DFT results

| Compound | Case | Functional | Result |
|---|---|---|---|
| the intermediate in the aqueous oxidation of the Si-H bond of SiH(SiH3)2-H (a cluster model of silicon) by H2O2 | 1 further explicit water, etchant at 1 mol/L, multistep oxidation; at this point: adduct | B3LYP-D4/C-PCM | Si–H distance to the leaving group 1.497 Å; Si–O bond distance (new bond) 2.072 Å; bond angle between the newly attached and departing groups 75 degrees |
| second transition state in the aqueous cleavage of the Si-H bond of SiH(NH2)2-H (a cluster model of hydrogen-rich nitride or polysilazane) by water | 3 further explicit waters, in pure water, associative path; at this point: 2 H transfers | B3LYP-D4/C-PCM | Si–H distance to the leaving group 1.483 Å; imaginary frequency magnitude 414 cm^-1 |
| transition state in the aqueous cleavage of the Si-H bond of SiH(GeH3)2-H (a cluster model of SiGe) by acid hydrolysis with H3O⁺ | 3 further explicit waters, etchant at 1 mol/L, direct path with no adduct; at this point: Si-O forms, Si-H breaks and 3 H transfers | B3LYP-D4/C-PCM | Si–H distance to the leaving group 1.726 Å; imaginary frequency magnitude 691 cm^-1; Si···O distance for the bond being formed 2.018 Å; ∠(incoming group···central atom–leaving group) 172 degrees |
| transition state of the gas-phase oxidative addition CuCp + SiH2Cl2 → CuH(SiHCl2)Cp | triplet path | ωB97X-D3(BJ) | r(Si–H) for the bond being broken 1.56 Å; bond order (Mayer) of the Si–H bond undergoing cleavage 0.69; incipient Cu–Si bond distance 2.39 Å; Mayer's bond order for the nascent copper-silicon bond 0.69; incipient Cu–H bond distance 2.06 Å; Mayer's bond order for the nascent copper-hydrogen bond 0.15 |
| the first transition state in the aqueous oxidation of the Si-H bond of Si(SiH3)F2-H (a cluster model of silicon) by H2O2 with F⁻ | 3 further explicit waters, etchant at 1 mol/L, its parts already together, multistep oxidation; at this point: Si-O forms and H transfer | B3LYP-D4/C-PCM | Si–H distance to the leaving group 1.472 Å; imaginary frequency magnitude 61 cm^-1; Si···O distance for the bond being formed 2.260 Å; ∠(incoming group···central atom–leaving group) 75 degrees |
| the first transition state in the aqueous cleavage of the Si-H bond of SiH(SiH3)F-H (a cluster model of silicon) by water | 3 further explicit waters, in pure water, associative path; at this point: Si-O forms and 2 H transfers | B3LYP-D4/C-PCM | Si–H distance to the leaving group 1.490 Å; imaginary frequency magnitude 297 cm^-1; Si···O distance for the bond being formed 1.894 Å; ∠(incoming group···central atom–leaving group) 90 degrees |
| gas-phase protolysis SiH(N(CH3)2)(NH2)2 + NH3 → Si(N(CH3)2)(NH2)3 + H2 | - | ωB97X-D3(BJ) | r(Si–H) of the reacting bond in the first reactant 1.49 Å; BO_Mayer(Si–H) of the reacting bond in reactant 1 0.94; net charge on the Si atom in reactant 1 by Hirshfeld partitioning 0.42 e; r(H-N) for the reacting bond of reactant 2 1.01 Å; H-N Mayer BO (reacting bond, reactant 2) 1.00 |
| second transition state in the aqueous cleavage of the Si-H bond of Si-H at a corner of a ten-atom cage cut from silicon and capped with H, as on a (111) face (a cluster model of silicon) by OH⁻ with N(CH3)4⁺ | 3 further explicit waters, etchant at 1 mol/L, its parts already together, associative path; at this point: Si-H breaks | B3LYP-D4/C-PCM | Si–H distance to the leaving group 2.295 Å; imaginary frequency magnitude 245 cm^-1 |
| gas-phase protolysis of SiH₂(CH₃)(N(CH₃)₂) by H₂ to SiH₃N(CH₃)₂ + CH₄ | - | ωB97X-D3(BJ) | new Si–H bond length in the first product 1.49 Å; Mayer bond order of the new Si-H bond in the first product 0.95; Hirshfeld stockholder charge on the first product's silicon atom 0.34 e; length of the newly formed H–C bond in the second product 1.10 Å; Mayer bond order between the newly bonded H and C atoms in the second product 1.00 |
| intermediate in the aqueous cleavage of the Si-H bond of Si(SiH3)2(OH)-H (a cluster model of silicon) by NH2O⁻ | 3 further explicit waters, etchant at 1 mol/L, associative path; at this point: adduct | B3LYP-D4/C-PCM | Si–H distance to the leaving group 1.495 Å |